- double perovskite Ba2CdWO6: GGA-PBEsol volume 14 Å³/atom
- Ca4AsTe2Cl in I4/mmm: GGA-PBEsol elastic Debye temperature 269.1 K
- ZrTiAg in I4mm, No. 107, -2% axial strain in the [100] direction: TM theoretical band gap 0.0 eV
- Pt8Sn in I4/mmm: SOGGA density of states within about 0.2 eV of the Fermi level 0.964 states/eV per atom